Computed values

With PBEsol+DMFT, we obtain for the (110) surface of IrCuO4 (I41md) (4.4 Å film) a calculated E$_{gap}$ of 0.0 eV. With hybrid DFT (HSE06), we obtain for ordered LaLuTeSe$_{0.5}$S$_{0.5}$ (P2/m) a calculated E$_{gap}$ of 0.0 eV.